Computed values

tetragonal LaOCl was studied in the study of doping limits (r²SCAN, against HSE06's band edges), where its p-type doping limit above the VBM equals 1.10 eV and its n-type dopability limit below the conduction-band minimum (CBM) equals -0.49 eV.

Within PBEsol, AlInAsSb is found to have a formation enthalpy from the binaries of 86.3 meV atom⁻¹.

Within PBEsol, GaInP<sub>2</sub> on +0%-strained GaIn<sub>3</sub>As<sub>4</sub> (cation first) is found to have an absolute barrier strain of 5.70 %.

Within r²SCAN+rVV10, thallium cadmium gallium sulfide (TlCdGaS<sub>4</sub>) (space group I-4) is found to have a ΔH<sub>f</sub> of -0.60 eV atom⁻¹.

Within r2SCAN, CrPt5P (space group P4/mmm) is found to have a calculated density of 16.65 g cm⁻³, an energy relative to competing phases of -9 meV atom⁻¹, an atomisation energy per atom of 5.46 eV atom⁻¹ and a density of states at the Fermi level of 0.70 per eV per atom.

Within PET-MAD (on structures that it relaxed, not DFT), the (001) surface of LaFe2Si2 (space group I4/mmm) is found to have an energy barrier for dissociating gaseous N<sub>2</sub> on the surface from a machine learning force field (MLFF), with structures optimised by the same model of 1.26 eV and an activation energy for N<sub>2</sub>* dissociation (ML potential energies and geometries) of 1.72 eV.

GaN: the GaN(10−10) surface with 2 O and 1 H added, and 1 N removed, structure faf0c5 was studied in PBEsol, where its energy relative to the initial configuration equals -0.46 eV.

rhodium hydride (RhH) (space group Fm-3m) was studied in r2SCAN, where its net magnetic moment μ equals 0.36 μB/atom.